{"compound": "Zr4TcB2As", "space_group": "I4/mcm", "method": "r2SCAN", "bulk modulus (K) [GPa]": 168, "shear modulus [GPa]": 106, "Young's modulus (Y) [GPa]": 262}
{"compound": "KSi2BO6", "space_group": "P1", "method": "r2SCAN", "density [g/cc]": 2.72, "ΔE vs. competing phases [meV atom⁻¹]": 48, "E_coh [eV per atom]": 6.15}
{"compound": "tetragonal Sc2CaGe2", "space_group": "I4/mmm, tetragonal", "method": "r2SCAN", "density [g/cc]": 3.88, "E_coh [eV per atom]": 4.24, "DOS at E_F [per eV per atom]": 0.58}
{"compound": "rhombohedral caesium bismuth bromide (Cs3Bi2Br9)", "space_group": "R3m, rhombohedral", "method": "r²SCAN+rVV10", "formation energy [eV per atom]": -1.43}